Calculated properties

formula; symmetry; theory; volume per atom [Å^3/atom]
barium aluminum tantalate; P4/mmm; PBEsol; 12.7